DFT results

crystal & symmetry & theory & result \\
\hline
ScPd2Au2 & C2/m & r²SCAN & plasma frequency 3.79 eV; rms Fermi velocity 4.57 ×10⁵ m/s; resistivity times mean free path 16.6 ×10⁻¹⁶ Ω m²; lowest plasma frequency 2.95 eV; highest plasma frequency 4.23 eV; resistivity times mean free path along best axis 13.6 ×10⁻¹⁶ Ω m² \\
Al₂Y₂GeSi & Amm2, No. 38 & r²SCAN & unscreened plasma energy of free electrons 4.22 eV; least unscreened plasma energy over polarisations 3.22 eV; lowest plasmon 15.41 eV; sunlight absorbed by an opaque piece 45 %; daylight through a 10 nm film 21 %; width of hyperbolic range 0.00 eV \\
ordered Fe₃Ga₀.₅Al₀.₅ & P4/mmm, No. 123 & r²SCAN & electrons per atom (filled shells, Fe 3d) 6.8; band centre from the Fermi level (filled shells, Fe 3d) -2.62 eV; electrons per atom (filled shells, Ga 4s) 1.3; band centre from the Fermi level (filled shells, Ga 4s) -7.54 eV; electrons per atom (filled shells, Ga 4p) 2.7; band centre from the Fermi level (filled shells, Ga 4p) -4.01 eV \\
C₄H₁₀N₂S & P2₁/c, No. 14 & r2SCAN+rVV10 & electrons per atom (filled shells, C 2p) 2.8; band centre from the valence band top (filled shells, C 2p) -5.64 eV; electrons per atom (filled shells, H 1s) 0.6; band centre from the valence band top (filled shells, H 1s) -5.56 eV; electrons per atom (filled shells, N 2p) 3.3; band centre from the valence band top (filled shells, N 2p) -5.21 eV \\
SnAgNa₂Br₅ & Cmc2₁, No. 36 & r2SCAN+rVV10 & volume 29.4 Å³ per atom \\
RuTiY₂Si₂ & P4̄m2, No. 115 & r²SCAN & mean Bader basin volume (Y) 17.2 Å³; mean Bader basin volume (Ti) 10.4 Å³; mean Bader basin volume (Ru) 21.2 Å³; mean Bader basin volume (Si) 25.1 Å³ \\
PbAgNd & P6₃mc, No. 186 & r²SCAN & volume 26.3 Å³ per atom \\
Sn₂ScBa₃O₉ & P3̄m1, No. 164 & r²SCAN & plasma frequency 1.33 eV; rms Fermi velocity 1.56 ×10⁵ m/s; resistivity times mean free path 47.3 ×10⁻¹⁶ Ω m²; lowest plasma frequency 1.27 eV; highest plasma frequency 1.36 eV; resistivity times mean free path along best axis 45.6 ×10⁻¹⁶ Ω m² \\
InZn₂Sc & Cmcm, No. 63 & r²SCAN & volume 18.2 Å³ per atom \\
RuMnCr & Imma, No. 74 & r²SCAN & energy of formation 0.20 eV per atom \\
Zn₂Ir₅GeB₂ & P4/mbm, No. 127 & r²SCAN & volume 12.7 Å³ per atom \\
CrRbGeSe₃ & P2₁/m, No. 11 & r2SCAN+rVV10 & net moment 0.50 μB per atom \\
LaSrGe₂ & Pmc2₁, No. 26 & r²SCAN & net moment 0.18 μB per atom \\
InScTe₃ & Cmc2₁, No. 36 & r2SCAN+rVV10 & gap slope with pressure -106 meV/GPa; calculated gap slope with log volume 2.64 eV; calculated least direct gap slope with log volume 2.44 eV; hydrostatic bulk modulus 25.0 GPa \\
AlRhFeZr & F4̄3m, No. 216 & r²SCAN & electrons per atom (filled shells, Al 3p) 2.3; band centre from the valence band top (filled shells, Al 3p) -3.17 eV \\
AgTc₂Ti₃ & P4/mmm, No. 123 & r²SCAN & unscreened plasma energy of free electrons 4.07 eV; least unscreened plasma energy over polarisations 3.91 eV; lowest plasmon 11.68 eV; sunlight absorbed by an opaque piece 43 %; daylight through a 10 nm film 14 %; width of hyperbolic range 0.00 eV \\